Calculations on an As substitutional on C in 4H-silicon carbide (P6₃mc, hexagonal) (4H, hexagonal C site, charge state +1) with PBEsol (partly with r²SCAN force constants) + T-matrix (remark: not checked against measurements; the defect's scattering is probably a little low; a charged defect's resonance can depend on the cell's size) yield a lowest phonon scattering resonance frequency (sharp or broad) from phase-shift analysis of 5.1 THz.
Calculations on a C atom (bonded to N and 3 C; C-N 1.44 Å, C-C 1.53 to 1.54 Å) of intact adsorbed Mo(NtBu)2(NMe2)2 on amorphous Al₂O₃ surface with OH at an areal density of 7.2 nm⁻² (θ = 0.45 nm⁻²) with r²SCAN on r²SCAN+rVV10 geometries (remark: one small patch, and a learned potential made the glass; the surface is metastable, as it has a lower form; at best metastable, as a reacted form is lower; a bond of the surface opens) yield a Bader charge on C in the ground state of 0.46 e, a QTAIM charge of C in the presence of the core hole, including the hole's charge of -0.66 e and a Bader electron gain ΔN of the adsorbate in response to core ionization (overestimates the transferred charge) of 0.08.
Calculations on a Li substitutional on Ga paired with a Ti substitutional on Ga in monoclinic gallium(III) oxide (charge 0, spin 1/2, on the Ga site with 4 O at a mean 1.84 Å and the Ga site with 6 O at a mean 2.00 Å, about C1 symmetry, nucleus: O with 2 Ga at 1.89 to 2.01 Å and 1 Li at 1.95 Å, with the most spin) with hybrid DFT (HSE06) yield an isotropic ¹⁷O hyperfine constant A_iso of -59.6 MHz, an A_dip(¹⁷O) (A∥ = A_iso + 2A_dip) of -127 MHz, an eQV_zz/h at the ¹⁷O nucleus of -12.6 MHz, an electric field gradient asymmetry parameter of 0.52, a net spin within the atom's Voronoi cell of 0.833 electrons and a local s-channel spin population (PAW-sphere projection) of 0.013 electrons.
With DD-PBE0, we obtain for self-trapped holes (a peroxide at charge +2) in amorphous Ga-Zn oxide (Ga:Zn = 5:1) (mean over sites at the top of the valence band) (remark: a learned potential made the glass; not checked against measurements, and a related check on crystals missed) an E_CBM - E(+2/0) of 3.12 eV and an E(+2/0) - E_VBM of 1.62 eV.
Calculations on a Zn atom (bonded to 4 O; 2.58 Å from the defect) at interstitial H (charge -1; as H on metal; nearest metals In at 1.8 Å, Zn at 2.5 Å, Zn at 2.6 Å, Zn at 2.7 Å and Zn at 3.2 Å) in amorphous In-Zn oxide (In:Zn = 1:3) with LAK on r²SCAN geometries (remark: such values missed their lab check; a learned potential made the glass; usually not the lowest form at this charge; the sign means little, as η is near 1) yield a ⁶⁷Zn quadrupole coupling constant (C_Q) of -14.5 MHz.
Calculations on an O atom (neighbours Ga at 1.86 Å (which has 4 O), Ga at 1.95 Å (5 O), In at 2.13 Å (6 O)) in a-In-Ga-O (cation ratio In:Ga = 1:2) (melt-quench model no. 3, without defects, 1 eV smearing, energy calibration from the experimental ZnO peak position) with r²SCAN with a full core hole (remark: such values missed their lab check; a learned potential made the glass) yield a photon energy of the 5th of 5 absorption maxima at the oxygen K edge of 546.5 eV.
Calculations on an ordered monolayer of the phosphonic acid C12H11O3P (R-PO(OH)2 → RPO3H* + ½ H2, R = biphenyl-4-yl) on (111) face of bare nickel with BEEF-vdW on rev-vdW-DF2 geometries (remark: this kind of calculation missed its lab check) yield a SAM packing density with the lowest energy per adsorbate (3.21 vs 3.85 vs 4.81) of 3.21 molecules/nm².
With HSE06 on r²SCAN geometries, we obtain for an O atom (bonded to 2 In and 2 Zn at 1.97 to 2.21 Å) in amorphous indium gallium zinc oxide with an atomic ratio of In:Ga:Zn = 3:2:1 (quenched, defect-free, sample ID 3) (remark: such values missed their lab check; a learned potential made the glass) a ¹⁷O NMR quadrupolar coupling parameter C_Q of 3.17 MHz.